With r2SCAN meta-GGA, we obtain for hexagonal Mn₅Si₃ (10-11) [P6₃/mcm] (top layer a half layer of Mn, then MnSi, MnSi, MnSi, 2 Mn and MnSi) a work function of 4.09 eV.

Calculations on the (100) surface of orthorhombic CaNiIn₂ intermetallic [Cmcm] (top layer CaNiIn₂, then CaNiIn₂) with r2SCAN meta-GGA yield a work function of 3.80 eV.